rev-vdW-DF2//r2SCAN+rVV10 gives the reaction AlMe3 → AlMe2* + Me* (AlMe3 = trimethylaluminium) at a full inhibitor layer of bis(dimethylamino)dimethylsilane (bound by SiMe2(NMe2)2 → SiC4H12N* + C2H6N*; 1.3 per nm²) on clean (110) surface of tungsten (simulation cell cross-section 1.48 nm²) (remark: not checked against measurements) an energy of the adsorbed products relative to the separated reactants of -0.44 eV.